Al₃N₄Y (Cm) | r2SCAN meta-GGA | isochoric specific heat at 298 K 0.595 J/(g K)
Cs₂LiNbS₄ (P1̄) | r2SCAN+rVV10 | isochoric specific heat at 298 K 0.367 J/(g K)
Ga₂SSe₃Zn (P1) | r2SCAN meta-GGA | isochoric specific heat at 298 K 0.343 J/(g K)
Cs₂I₅Li₂Na (C2/m) | r2SCAN+rVV10 | isochoric specific heat at 298 K 0.256 J/(g K)
UO₂(OH)₂ (uranyl dihydroxide) (Cmce) | r2SCAN+rVV10 | isochoric specific heat at 298 K 0.353 J/(g K)
CuLu₂O₁₄S₂Te₂ (P1̄) | r2SCAN meta-GGA | isochoric specific heat at 298 K 0.386 J/(g K)
BaTaF7 (Pa-3) | r2SCAN meta-GGA | isochoric specific heat at 298 K 0.413 J/(g K)
β-gallia | r2SCAN meta-GGA | isochoric specific heat at 298 K 0.486 J/(g K)
CuEr₃GeS₇ (P6₃) | r2SCAN meta-GGA | isochoric specific heat at 298 K 0.315 J/(g K)
ZnO (zinc(II) oxide) (P6₃mc) | r2SCAN meta-GGA | isochoric specific heat at 298 K 0.489 J/(g K)
Sr2SiTe2Se2 (P21/m) | r2SCAN+rVV10 | isochoric specific heat at 298 K 0.268 J/(g K)
monoclinic Cu2GeS3 (Cc) | r2SCAN meta-GGA | isochoric specific heat at 298 K 0.457 J/(g K)